{"formula": "rhombohedral Al1 Au1 S2", "sg": "R-3m, no. 166", "xc": "GW (G₀W₀@HSE06)", "calculated band gap Eg [eV]": 2.6}